We ran transition-state theory on optB88-vdW//r2SCAN+rVV10 (no better than guessing on published processes) on the initial uptake of (cyclopentadienyl)tris(dimethylamido)hafnium after the inhibitor thiophene (100 Pa; a layer with a one-molecule gap in each cell wherever it stays) on bare W(110) as against amorphous SiO2 with 4.1 × 10¹⁴ OH/cm² (precursor supplied at 10 Pa) (remark: r2SCAN+rVV10 missed its lab check on sticking probabilities; first steps on ideal surfaces, not a film's selectivity; one patch of a glass that a learned potential made; the slab has a lower form; this approach missed its lab check on selectivity; uptake on W(110) is rough) and found that its log10[uptake rate on W(110) / uptake rate on SiO2] at 150 °C is 0.0, its log10[uptake rate on W(110) / uptake rate on SiO2] at 250 °C is -0.7 and its log10[uptake rate on W(110) / uptake rate on SiO2] at 350 °C is -2.2.